DFT results

Ti2MoC2N in R-3m / anisotropic Eliashberg theory in r²SCAN / anisotropic Eliashberg Tc (r2SCAN, with any spin-orbit correction): 2.8 K
H₅P₂Pd₁₂ in Pmm2, spin-orbit: if heavy / anisotropic Eliashberg theory in r²SCAN / anisotropic Eliashberg Tc (r2SCAN, with any spin-orbit correction): 5.9 K
C₃Cl₂Nb₄ in P3̄m1, spin-orbit: if heavy / anisotropic Eliashberg theory in r²SCAN / anisotropic Eliashberg Tc (r2SCAN, with any spin-orbit correction): 7.6 K
BrCY in C2/m / anisotropic Eliashberg theory in r²SCAN / anisotropic Eliashberg Tc (r2SCAN, with any spin-orbit correction): 6.4 K
Sc3Zr2N4 in R-3m / anisotropic Eliashberg theory in r²SCAN / anisotropic Eliashberg Tc (r2SCAN, with any spin-orbit correction): 0.7 K
CTc₄ in R3̄m, spin-orbit: if heavy / anisotropic Eliashberg theory in r²SCAN / anisotropic Eliashberg Tc (r2SCAN, with any spin-orbit correction): 6.2 K
B2 RuSc / anisotropic Eliashberg theory in r²SCAN / anisotropic Eliashberg Tc (r2SCAN, with any spin-orbit correction): 0.2 K
Cu₂S₆Zn in Pnnm, spin-orbit: if heavy / anisotropic Eliashberg theory in r²SCAN / anisotropic Eliashberg Tc (r2SCAN, with any spin-orbit correction): 0.0 K